Crystal, Space group, Case, Method, Remark, Result
aqueous half-reaction [Ti(OH)(H2O)5]³⁺ + H⁺ + e⁻ ⇌ [Ti(H2O)6]³⁺, -, -, ωB97M-V/SMD//B3LYP-D4 with no outer waters, this method missed its lab check; the method's mean absolute error on like measurements is 0.49 V, E⁰ vs. standard hydrogen electrode 1.02 V
diamond-cubic Ge, Fd-3m, "S on Ge's site, at the measured lattice, charge +2, Td symmetry, atom: the defect's S, with 4 Ge as neighbours", r2SCAN meta-GGA, -, "on-site force constant along the stiffest axis (all other atoms fixed) 5.44 eV/Å²; on-site IFC (intermediate axis, other atoms fixed) 5.41 eV/Å²; on-site force constant along the softest direction (all other atoms fixed) 5.38 eV/Å²"
a single Cu adatom on Mo(110) with Cu in a quarter of its top layer, -, -, transition-state theory on r²SCAN+rVV10, not checked against measurements; the added element's arrangement is assumed, Γ_hop per path in the easiest direction at 25 °C 110000 s⁻¹; Γ_hop per path in the easiest direction at 100 °C 3.5e+06 s⁻¹; Γ_hop per path in the easiest direction at 250 °C 1.7e+08 s⁻¹; Γ_hop per path in the easiest direction at 400 °C 1.4e+09 s⁻¹
splitting of chemisorbed MoOBr4 into adsorbed MoBr4 and an oxygen adatom on Si-terminated Mo3Si(110), -, -, RPBE//rev-vdW-DF2, -, forward activation barrier from the adsorbed reactant 0.47 eV; transition-state energy relative to the gas-phase reactant -1.41 eV
otherwise H-saturated Si(111) surface, -, "band of the antisymmetric Si-Cl stretch of Cl bonded to Si (one mode per cell) at the reacting site after the step SiH2Cl2(g) → SiHCl2* + H* (at two neighbouring top atoms (bare Si and bare Si)), computational cell 1.2 nm² in area", r²SCAN+rVV10, the product may have lower forms, harmonic normal-mode frequency 557 cm⁻¹
"0°-aligned MoSe2/MoSe2 bilayer (bottom layer AbA, top layer BcB)", -, "anion sites in capitals, lowest plane first, at a biaxial strain of +4%", DFT-LDA, not checked against measurements, van der Waals gap (distance between facing atomic planes) 2.942 Å; ΔV (top vacuum − bottom vacuum) -88.4 mV; wavenumber of the rigid-layer shear mode 21.4 cm⁻¹; rigid-layer breathing mode frequency 32.8 cm⁻¹; valence band splitting at the K point (top two bands) 99 meV; average electrostatic potential at the top-layer atoms relative to the bottom-layer atoms -85.7 mV
polar Pca2₁ phase of Hf0.5Zr0.5O2 with 9.38 cat.% Ni and compensating vacancies on 4.69% of O sites, -, "σ = 0, Zr15Hf14Ni3O61 SQS (one configuration), homogeneous P reversal through Pbcm, O anions traversing the metal planes", HSE06 on r²SCAN+rVV10 geometries, not checked against measurements, polarization reversal barrier 178.3 meV per formula unit
splitting of chemisorbed SiBr3CH3 into adsorbed SiBr2CH3 and a bromine adatom on Si-terminated MoSi2(112) with the tetragonal structure, -, -, optB88-vdW//rev-vdW-DF2, not checked against measurements, "surface reaction energy ΔE, each adsorbate in its own cell -1.43 eV"